copper mercury tin sulfide (Cu₂HgSnS₄) in I4̄2m, [110] axis strained uniaxially by +1% | PET-OMat-S (machine-learned potential) | total energy per atom referenced to zero strain: 0.410 meV/atom | uniaxial stress (+ tensile, − compressive): 0.617 GPa
Pd-Al compound PdAl₂ in Fm3̄m, +3.6% equibiaxial strain in (001), other strain components zero | DFT-HSE06 | N(E) within ~0.2 eV of E_F: 0.345 states/eV per atom | average band velocity magnitude at E_F: 12.08 10⁵ m/s | total energy per atom referenced to zero strain: 32.48 meV/atom | mean in-plane stress σ_∥ (positive = tensile): 7.801 GPa
WAlS4 in Cmmm | rev-vdW-DF2 | N(E) within ~0.4 eV of E_F: 0.550 states/eV per atom
strontium manganese tin oxide (Sr₂MnSnO₆) in I4/m, under biaxial strain of -2.4% in the (001) plane | r2SCAN+rVV10 | highest spin magnetic moment among all atomic sites: 2.578 Bohr magnetons | total energy per atom referenced to zero strain: 14.86 meV/atom | mean in-plane stress σ_∥ (positive = tensile): -8.536 GPa
CaO₄Br₂ in Ccce, at the lattice parameters of SrO₄Br₂ | DD-RSH-CAM | computed E_g (direct): 5.684 eV
Ba4SiGeO8 in Pmn21, at 8 GPa | PET-OMat-S (machine-learned potential) | lowest ω_opt(Γ) (< 0 if imaginary): 58.44 cm^-1
Ba-Pd-Zn-Ga compound BaPdZn₂Ga in Imm2, at 2 GPa | rev-vdW-DF2 | computed band gap E_g: 0.00 eV
Ir-Rh-Al compound Ir₂RhAl₃ in Cmmm | DFT-r2SCAN | lowest ω_opt(Γ) (< 0 if imaginary): 112.1 cm^-1
CdBeSeTe in Pmm2, [001] axis strained uniaxially by +1.5% | rMS-RPBEl | total energy per atom referenced to zero strain: 0.875 meV/atom | uniaxial stress (+ tensile, − compressive): 0.819 GPa
ruthenium germanide (RuGe) in Pm3̄m | DFT-PBEsol | Voigt–Reuss–Hill shear modulus: 83.13 GPa | E_Hill: 223.4 GPa | single-crystal elastic constant C11: 438.9 GPa | single-crystal elastic constant C12: 138.6 GPa | single-crystal elastic constant C44: 54.72 GPa | Poisson's ratio (Hill): 0.344
MgP2O6 in P-31m | DFT-PBEsol | single-crystal elastic constant C13: 54.33 GPa | single-crystal elastic constant C33: 234.0 GPa | single-crystal elastic constant C44: 71.10 GPa | Poisson's ratio (Hill): 0.233 | longitudinal wave velocity of the polycrystalline aggregate: 9.270 km/s | v_t (polycrystal): 5.469 km/s
potassium tin bromide (K₂SnBr₄) in C2/m | PET-MAD-S 1.6 (machine-learned potential) | lowest ω_opt(Γ) (< 0 if imaginary): 41.39 cm^-1